Computed values

Calculations on Al2 Bi1 La1 O6 (space group P4/mmm) (on the lattice of LaYAl2O6) with PBEsol yield an average electron effective mass of 0.41 m₀. With WC, we obtain for Al1 La1 Lu1 O6 Sc1 (space group R3) an average electron effective mass of 0.65 m₀. With AM05, we obtain for wurtzite AlSb (space group P63mc) (+0.75% biaxial strain in the (0001) plane) an average electron effective mass of 0.15 m₀. As measured, unstrained AlSb (zincblende, F-43m) has an electron mass of 0.39 m_e. With r²SCAN+rVV10, we obtain for orthorhombic CsPbBr3 (space group Pnma) an average electron effective mass of 0.70 m₀. With GLLB-SC, we obtain for Ge1 Mg1 N2 (space group R-3m) an average electron effective mass of 0.46 m₀. With revPBE, we obtain for Cd1 N2 Ti1 (space group R-3m) an average electron effective mass of 1.19 m₀. Calculations on Pb4SSe3 (space group Pmm2) with rev-vdW-DF2 (remark: doubtful) yield an average electron effective mass of 0.14 m₀. Calculations on Ag2PbAsI (space group P3m1) with PBEsol yield an average electron effective mass of 0.11 m₀.